Fe2Pt in Fd-3m, UUDD spin arrangement / GGA-PBEsol / average nearest-neighbor distance: 2.489 angstrom
Mg3LaZr2 in P4/mmm / SevenNet-l3i5 (machine-learned potential) / G_Hill: 16.23 GPa / polycrystalline Young's modulus (Hill): 44.28 GPa / elastic constant C11: 67.91 GPa / elastic constant C12: 38.64 GPa / elastic constant C13: 54.21 GPa / elastic constant C33: 72.22 GPa
BaCaCu8P4 in C2/m, +0.75% equibiaxial strain in (100) / HSE / theoretical Eg: 0.00 eV
Li4NCl in R-3m, +3% biaxial strain in the (10-10) plane / WC / average volume per atom: 13.3 A^3/atom
Ga2STe2 in Imm2 / PET-OMAD-S+D3(BJ) (machine-learned potential) / average volume per atom: 25.9 A^3/atom
Ni2AuZn in I4/mmm, -1.5% biaxial strain in the (001) plane / r²SCAN / average band velocity magnitude at EF: 3.265 10⁵ m/s / strain-induced change in total energy: 1.700 meV/atom / average in-plane stress (tensile positive): -1.469 GPa
Pb2MgSbBi in Cmc21 / r²SCAN / ΔHf: -0.13 eV per atom
C16H11ISe in P1 / r2SCAN+D3(BJ) / ΔHf: 0.01 eV per atom